Simulation summary

Within PBEsol, Al3Co2 [C2/m] is found to have a volume per atom of 13.1 Å³/atom.
Within PET-OMat-S (machine-learned potential), CsCl-type CsBr [Pm-3m] is found to have a volume per atom of 42.4 Å³/atom.
Within vdW-DF-cx, HfSe4Ta [P2/m] is found to have a volume per atom of 23.2 Å³/atom.
ordered PbZr0.5Ti0.5O3 [Pmm2] was studied in PBE, where its volume per atom equals 14.3 Å³/atom.